[HSE06 hybrid DFT] Hf3Zr6Ti3Fe2Se4 (P31m), at p = 1.5 GPa: electronic DOS in a window of about ±0.4 eV centered on the Fermi energy = 0.472 states/eV per atom
[rev-vdW-DF2] CaLa3Pt2Si2 (Pm): electronic DOS in a window of about ±0.4 eV centered on the Fermi energy = 0.722 states/eV per atom
[HSE06 hybrid DFT] PuSi2 (P6/mmm) (remark: not the ground state): magnetic moment per atom = 1.95 Bohr magnetons per atom
[PET-OMAD-S (machine-learned potential)] Y6AsBi3Sb2 (C2), -1.5% uniaxial deformation along [100]: strain energy per atom = 1.355 meV atom⁻¹, uniaxial stress σ (positive in tension) = -1.005 GPa
[DFT-LDA] C6H9N3S2 (P21), +2.4% biaxial strain in the (001) plane, other dimensions held: calculated E_gap = 1.95 eV
[MN15-L] ZrTi2MoZn2 (Cmmm): electronic DOS in a window of about ±0.2 eV centered on the Fermi energy = 0.822 states/eV per atom
[r2SCAN meta-GGA] YSc2Se3 (P-3m1): V/N = 21.6 Å³ per atom
[r2SCAN meta-GGA] MgTe (P42/mnm): absorption edge at α = 10 μm⁻¹ = 3.888 eV, optical reflectivity at a wavelength of 589 nm = 16.84 %, n at 589 nm = 2.392, extinction coefficient at 589 nm = 0.000, n at 193 nm = 1.775, extinction coefficient at 193 nm = 2.229